With r²SCAN+U, we obtain for the random-alloy phase of Ca0.5Y0.5VO3 (space group #62) a mean sizes of spin moments in atomic spheres (V) of 1.16 μB.

Calculations on the random-alloy phase of LuV0.75Ni0.25O3 (space group #62) with r²SCAN+U yield a mean sizes of spin moments in atomic spheres (V) of 1.28 μB and a mean sizes of spin moments in atomic spheres (Ni) of 1.67 μB.

Calculations on a random alloy of In0.625Mo0.375P (space group F-43m) with r²SCAN+rVV10 (remark: The cell didn't keep the structure that is given, since its atoms lie 0.42 Å (rms) from their sites, so its values are those of a distorted form) yield a mean sizes of spin moments in atomic spheres (Mo) of 0.34 μB.

With DFT-r2SCAN, we obtain for a random alloy of Sc0.5Gd1.5O3 (space group Ia-3) a mean sizes of spin moments in atomic spheres (Gd) of 6.84 μB.

Calculations on the random-alloy phase of Ba2V0.75Fe0.25O4 (space group #14) with r²SCAN+U yield a mean sizes of spin moments in atomic spheres (Fe) of 3.67 μB and a mean sizes of spin moments in atomic spheres (V) of 0.46 μB.

With r²SCAN+U, we obtain for a random alloy of Mo0.25Rh0.75O2 (space group P42/mnm) a mean sizes of spin moments in atomic spheres (Rh) of 0.24 μB, a mean sizes of spin moments in atomic spheres (Mo) of 0.61 μB and a mean sizes of spin moments in atomic spheres (O) of 0.08 μB.

With r²SCAN+U, we obtain for a random alloy of Gd0.125Y0.875VO3 (space group Pnma) a mean sizes of spin moments in atomic spheres (Gd) of 6.83 μB and a mean sizes of spin moments in atomic spheres (V) of 1.52 μB.

Calculations on a random alloy of CuW0.125Mo0.875O4 (space group P-1) with DFT-r2SCAN yield a mean sizes of spin moments in atomic spheres (Cu) of 0.66 μB.

Calculations on a random alloy of YTi0.75Mn0.25O3 (space group Pnma) with r²SCAN+U yield a mean sizes of spin moments in atomic spheres (Ti) of 0.47 μB and a mean sizes of spin moments in atomic spheres (Mn) of 4.10 μB.

Calculations on the random-alloy phase of Cd0.625Ti0.375S (space group #186) with r²SCAN+rVV10 (remark: The cell didn't keep the structure that is given, since its atoms moved up to 1.2 Å from their sites, so its values are those of a distorted form) yield a mean sizes of spin moments in atomic spheres (Ti) of 1.03 μB.

Calculations on the random-alloy phase of Mg0.625Cr0.375O (space group #225) with DFT-r2SCAN (remark: The cell didn't keep the structure that is given, since it was strained by 7%, so its values are those of a distorted form) yield a mean sizes of spin moments in atomic spheres (Cr) of 3.02 μB.

With DFT-r2SCAN, we obtain for the random-alloy phase of NiPt0.25Fe0.75 (space group #123) a mean sizes of spin moments in atomic spheres (Ni) of 0.82 μB, a mean sizes of spin moments in atomic spheres (Fe) of 3.07 μB and a mean sizes of spin moments in atomic spheres (Pt) of 0.36 μB.

Calculations on the random-alloy phase of (V0.75Cr0.25)2WO6 (space group #136) with r²SCAN+U yield a mean sizes of spin moments in atomic spheres (V) of 1.50 μB and a mean sizes of spin moments in atomic spheres (Cr) of 2.42 μB.

With DFT-r2SCAN, we obtain for a random alloy of Cr0.5Mn0.5Si (space group P213) a mean sizes of spin moments in atomic spheres (Cr) of 1.38 μB, a mean sizes of spin moments in atomic spheres (Mn) of 1.96 μB and a mean sizes of spin moments in atomic spheres (Si) of 0.08 μB.

With DFT-r2SCAN, we obtain for the random-alloy phase of La3Ir0.375Ta0.625O7 (space group #63) a mean sizes of spin moments in atomic spheres (Ir) of 0.80 μB.

With DFT-r2SCAN, we obtain for the random-alloy phase of Y3.75Zr1.25Ge3 (space group #193) a mean sizes of spin moments in atomic spheres (Zr) of 0.18 μB.